How well do first-principles methods describe Ir3Ge7 (Im-3m)?

Band gap: calculated: DFT-r2SCAN 0.00 eV; DFT-PBEsol 0.00 eV; DFT-PBE 0.00 eV; LAK 0.00 eV | lab: 0 eV (a metal, no gap)
Lattice constant a: calculated: DFT-r2SCAN 8.708 Å | lab: 8.735 Å (D8f)